crystal, space group, case, method, result
Zr₂TiGaC₂, No. 194, -, DFT-r2SCAN, bulk modulus 158 GPa
SrAs₂P, No. 12, -, DFT-r2SCAN, computed band gap 0.00 eV
Cu₂In₂TeS₃, No. 5, -, r²SCAN+rVV10, formation energy -0.54 eV per atom
SrAgP, P63/mmc, (10-12) surface, DFT-r2SCAN, surface energy 0.78 J/m²